| compound | case | functional | remark | result |
|---|---|---|---|---|
| low-cristobalite SiO2 (101) facet terminated by single silanols at 4.9/nm² | C atom (in CH3Cl3Ta; bonded to 3 H and Ta) of the adsorbed product of the step O-TaCl4* + AlMe3 → O-TaMeCl3* + AlMe2Cl (earlier: TaCl5 binds at O-H and loses Cl as HCl), 0.61 nm⁻² coverage | HSE06 ΔSCF on r2SCAN+rVV10 geometries | not checked against measurements; the product may have lower forms | C 1s binding energy shift relative to C bonded to 3 H and Al in gas-phase trimethylaluminum 0.22 eV |
| clean Ru(0001) | C atom (bonded to 3 H and C) of intact adsorbed RuCpEt(CO)2, 0.99 nm⁻² coverage | PBEsol ΔSCF on r2SCAN+rVV10 geometries | not checked against measurements; at best metastable, as a reacted form is lower; the hole is probably overscreened in this small cell; a charge-transfer final state, so the main line may lie higher | core-level C 1s binding-energy shift (relative to C bonded to 3 H and C in gaseous RuCpEt(CO)2, after adding the adsorbate-free surface's work function) -0.45 eV |